DFT results

PBE0@PBE gives the (100) surface of orthorhombic InGaSTe (space group Pmn21) (4.1 Å film) (remark: doubtful) a computed E_gap of 1.66 eV. r2SCAN+rVV10 gives a (010) slab of FeTe2 (about 9 Å thick, with Se for the outermost Te) (remark: doubtful) an electron work function of 5.13 eV. PBE gives orthorhombic Na4SbVAs4 (space group I222) an aggregate shear-wave velocity VS of 1.652 km/s and a Debye temperature derived from elastic moduli of 182.6 K. PBE+D3(BJ) gives a 2D form of monoclinic NbW3S5Se3 (space group Cm) (2 layers) a cleaving energy of 0.63 J m-2.